Computed values

Cu9Pd2Li in P-3m1, #164
functional: WC
remark: doubtful: it includes the strain energy of another functional's geometry
energy of mixing from PdCu3 and LiCu3 in the Pm-3m structure: -10.97 meV/atom